Simulation summary

Ag2CdO4 (I4_1/a, #88) by SevenNet-0 (machine-learned potential) → bulk modulus 101 GPa
Au5In (R32, #155) by DFT-r2SCAN → resistivity times mean free path, ρλ (along c) 10.71 10⁻¹⁶ Ω m²
O8Ti3W (Immm, #71) by SevenNet-l3i5 (machine-learned potential) → lowest optical phonon at the zone centre (negative if imaginary) -185.0 cm⁻¹
GaHfLiPt (F-43m, #216) by DFT-PBEsol → elastic constant C44 109.5 GPa, Poisson's ratio (Hill average) 0.290, longitudinal speed of sound in a polycrystal 4.474 km/s, transverse speed of sound in a polycrystal 2.431 km/s, elastic Debye temperature 325.6 K
silicon ditelluride (P2_1/c, #14) by rVV10 (remark: without LO-TO splitting) → highest zone-center phonon frequency 365 cm⁻¹
C54 titanium disilicide (Fddd, #70), -1.2% uniaxial strain along [001] by DFT-r2SCAN → resistivity at 300 K 11 μΩ cm [expt.: unstrained TiSi2 (orthorhombic, Fddd): resistivity 16.9 μΩ cm]
LiLuPdSn (F-43m, #216), on the lattice of LiLuNiSn by DFT-HSE06 → lowest optical phonon at the zone centre (negative if imaginary) 158.2 cm⁻¹
CoGaNi2 (P4/mmm, #123), -1% uniaxial strain along [001] by r2SCAN+rVV10 → net magnetic moment 0.5 μB per atom
Ge2Si (P-3m1, #164), +0.75% biaxial strain in the (0001) plane by PET-MAD-S 1.6 (machine-learned potential) → volume 22 Å³ per atom
ZrRuAu2 (P4/mmm) by DFT-r2SCAN → lattice constant a 3.920 Å, lattice constant c 4.396 Å, density 14.41 g/cm³, mean distance to the nearest neighbour 2.772 Å
Cd2MgS6Zn3 (P1, #1) by DFT-PBEsol → longitudinal speed of sound in a polycrystal 4.953 km/s, transverse speed of sound in a polycrystal 2.437 km/s, elastic Debye temperature 293.2 K
Ba2MgO8V2 (R-3m, #166) by r2SCAN+D3(BJ) → formation energy -2.9 eV per atom
WTaN2 (P3m1) by HISS+SOC → theoretical band gap 0.0 eV
MoN3Ta2 (R32, #155) by DFT-HSE06 → density of states within about 0.4 eV of the Fermi level 0.298 states/eV per atom, shear modulus (Hill average) 225.2 GPa, Young's modulus (Hill average) 563.4 GPa, highest zone-centre vibration of the computed cell 597.9 cm⁻¹, energy of mixing from MoN and TaN in the P-6m2 structure -5.735 meV/atom, Poisson's ratio (Hill average) 0.251
Mg2O3Zn (I4/mmm, #139), +1.6% uniaxial strain along [001] by HSEsol → theoretical band gap 4.0 eV
AgAu2Zn (P4/mmm, #123) by vdW-DF3-opt2 → volume 16 Å³ per atom
AlRhTaZn (F-43m, #216) by DFT-PBEsol (remark: without LO-TO splitting) → highest zone-center phonon frequency 264 cm⁻¹
Br6HfNa2 (C2/m, #12) by DFT-r2SCAN → theoretical band gap 3.5 eV
Au3In2Sn (R32, #155) by PET-OMat-S (machine-learned potential) → formation energy -0.1 eV per atom
F6MnSn (P-1, #2) by DFT-r2SCAN (remark: not the ground state) → largest spin moment on one atom 4.432 μB
Hf2N2S (P-3m1, #164) by CHGNet 0.3.0 (machine-learned potential) → volume 14 Å³ per atom
rock-salt NbC (Fm-3m), +2.25% uniaxial strain along [111], other dimensions held by DFT-r2SCAN (remark: without LO-TO splitting) → highest zone-center phonon frequency 488 cm⁻¹ [expt.: unstrained NbC (Fm-3m): zone-centre TO phonon 17 THz, or 567 cm⁻¹ (zone-centre optical mode, TO and LO not distinguished)]
Rb4SSe (P4/mmm, #123), +1% biaxial strain in the (001) plane by WC → lowest optical phonon at the zone centre (negative if imaginary) 46.05 cm⁻¹
titanium disulfide (Pbca, #61) by DFT-PBEsol (remark: without LO-TO splitting) → highest zone-center phonon frequency 417 cm⁻¹